DFT results

We ran r2SCAN+rVV10 on the band of the symmetric N-H stretch of weakly hydrogen-bonded NH2 bonded to Si (the lower in wavenumber of 2 such; 4 modes per cell) on (101)-oriented alpha-cristobalite SiO$_{2}$ with 4.9 surface NH$_{2}$ sites per nm² (cell area 1.6 nm²) (remark: not checked against measurements; one of several forms of this termination) and found that its infrared intensity (per cell, field normal to the surface) is 18 km/mol.
We ran r2SCAN+rVV10 on the band of the rock of CH2 bonded to C and N (mixed with the rock of CH3 bonded to C; the lower in wavenumber of 2 such; 3 modes per cell) at the reacting site after the step O-H* + Hf(NEtMe)4 → O-Hf(NEtMe)3* + HNEtMe on Si(100)-(2×1) with 0.5 ML OH and 0.5 ML H (one of each on every dimer, OH all on one side of the row) (cell area 1.2 nm²) (remark: not checked against measurements; this method's intensities are noisy on Si and Ge, and weak ones by twofold or more; the product may have lower forms) and found that its infrared intensity (per cell, field normal to the surface) is 2.7 km/mol.